Q: What does r2SCAN give for a near-interfacial O_i defect in the SiO$_2$-on-4H-SiC(11$\bar{2}$0) structure (interface 2, site 7.4 Å inside 4H-SiC, bonding (1C, 1Si) at 0 and 4Si at -2) (remark: one site in one model; the same calculation in HSE06 missed its lab check)?
A: The defect effective U parameter centered on charge state -1 is -1.76 eV.